DFT results

When a Ga atom (bonded to 4 O; 3.67 Å from the defect) at an O vacancy holding one H (charge -1; as H on metal; the missing O was bonded to 1 In, 1 Ga and 1 Zn; nearest metals In at 1.6 Å, Ga at 1.7 Å, Zn at 2.5 Å, Zn at 2.7 Å and Ga at 3.7 Å) in non-crystalline InGaZnO4 is calculated with LAK on r2SCAN geometries (remark: such values missed their lab check; a learned potential made the glass; metals trap two of the electrons, and in HSE06 such forms are almost never as stable as charge +1), the nuclear quadrupole coupling constant C_Q of ⁷¹Ga is -13.2 MHz.